First-principles data

crystal; space group; functional; remark; result
I4/mcm W2B(001) on I4/mmm Sr4As2O(001); -; r²SCAN+rVV10 with HSE06 band edges; this method failed a lab check: a barrier's change between two metals on one substrate; "barrier height ΦBn 0.0630 eV; barrier height ΦBp 1.69 eV"
Pd₂Ge(10-10) [P-62m] on a Ba₃GeO(010) [Pnma] substrate; -; r²SCAN+rVV10; this method failed a lab check: work of separation; work of interfacial separation 1.35 J/m^2
I4/mcm W5Si3(110) on P-4m2 AlInAs2(100) [zincblende (110)]; -; r²SCAN+rVV10; this method failed a lab check: work of separation; work of interfacial separation 2.36 J/m^2
Hf₃Ru/amorphous ZrO₂ interface; -; r²SCAN with HSE06 band edges; "a learned potential made the glass; doubtful"; barrier height ΦBp 4.23 eV
Fm-3m Al(111) on P-3m1 BaMg2Bi2(0001); -; r²SCAN+rVV10; this method failed a lab check: work of separation; work of interfacial separation 0.851 J/m^2
InF₃(01-12) [R-3c] on a CaZn₂P₂(10-11) [P-3m1] substrate; -; r²SCAN+rVV10; -; "work of interfacial separation 0.837 J/m^2; d_min (film–substrate) 2.03 Å; interface dipole Δ 2.05 eV"
Ga₂O₃(10-11) [R-3c] on a Rb₂PtC₂(11-20) [P-3m1] substrate, lattice match 2; -; r²SCAN+rVV10; -; "work of interfacial separation 1.10 J/m^2; d_min (film–substrate) 2.42 Å; interface dipole Δ 2.45 eV"
P-3m1 Ni2In3(0001) on Pnma BaSi2O5(100); -; r²SCAN+rVV10; this method failed a lab check: work of separation; work of interfacial separation 0.486 J/m^2
ScAs(100) [Fm-3m] on top of AlP(100) [F-43m]; -; r²SCAN+rVV10 with HSE06 band edges; this method failed a lab check: a barrier's change between two metals on one substrate; "barrier height ΦBn 1.40 eV; barrier height ΦBp 0.862 eV"
VN(100) [Fm-3m] on a NiSi(111) [Pnma] substrate, lattice match 2; -; r²SCAN+rVV10; -; "work of interfacial separation 2.02 J/m^2; d_min (film–substrate) 1.89 Å; contact potential difference -0.867 eV"
HfPt/amorphous ZrO₂ interface; -; r²SCAN; a learned potential made the glass; "metal work function after separation from the dielectric 3.72 eV; ideal work of separation with unrelaxed surfaces 4.07 J/m^2"
GaSb(100)/TiGe₂ interface; -; r²SCAN with HSE06 band edges; "this method failed a lab check: a barrier's change between two contacts on one III–V crystal; this method failed a lab check: a barrier's change between two nitrides or other such compounds on Si or Ge"; "barrier height ΦBn 0.356 eV; barrier height ΦBp 0.181 eV"
ordered Cd₀.₅Zn₀.₅GeP₂; I-4; HSE06; -; "n-type Fermi surface complexity factor Nv*K* from HSE06 2.1; minimum eigenvalue of the electron effective mass tensor at the HSE06 level 0.25 m0; HSE06 conduction-band effective mass in the heavy-mass direction 0.29 m0; minimum vertical separation between the two lowest conduction bands near the CBM (HSE06) 0.22 eV; assured HSE06 conduction-band complexity factor 1.2; assured HSE06 electron DOS effective mass 0.23 m0"
amorphous Hf1O1.22N0.52 on GaN; -; r²SCAN with hybrid band edges; a learned potential made the glass; valence band discontinuity ΔEv (positive if higher in GaN) 0.183 eV
V(100) [Im-3m] on top of InBr(010) [Cmcm], lattice match 2; -; r²SCAN+rVV10 with HSE06 band edges; this method failed a lab check: a barrier's change between two metals on one substrate; "barrier height ΦBn 0.610 eV; barrier height ΦBp 0.695 eV"
vertical LaOCl/MoSi₂N₄ heterostructure of monolayers; -; r²SCAN+rVV10; -; "interlayer binding energy per unit area 14.8 meV Å⁻²; van der Waals gap 3.25 Å; interface dipole Δ 0.0124 eV"